DFT results

With PET-MAD-S 1.6 (machine-learned potential), we obtain for MgZn4Se3Te2 (R3m) a bulk modulus of 51 GPa. Calculations on monoclinic Cu2SbNS8 (#5) with HSE06+D3(BJ) yield a bulk modulus of 21 GPa. With DFT (PBEsol), we obtain for TaZrVN3 (P-6) a bulk modulus of 277 GPa. Calculations on trigonal CaLaPd2As2 (#164) with PET-OMat-S (machine-learned potential) yield a bulk modulus of 75 GPa.